Computed values

Crystal & Symmetry & Case & Functional & Adsorption energy of C by BEEF-vdW [eV] & Adsorption energy of CH3 by BEEF-vdW [eV] & Adsorption energy of C less that of CH3 by BEEF-vdW [eV] \\
\hline
BaRhBi & C2/m & (100) surface & BEEF-vdW, on RPBE's structures & 2.56 & 1.10 & 1.45 \\